When an In atom (bonded to 5 O at 2.11 to 2.25 Å; 2.4 Å from the defect's centre; 0.1 Å into the amorphous In3GaZn2O8 from the interface) at an O vacancy (charge +2; 0.7 Å into the amorphous In3GaZn2O8 from the interface) in a stack of amorphous HfO2 on amorphous In3GaZn2O8 is calculated with PBEsol ΔSCF on HSE06 geometries (remark: atoms' shifts narrowly missed their lab check; one small model of the interface), the core-hole screening contribution to the In 3d shift with respect to the same atom in the absence of the defect is -0.04 eV.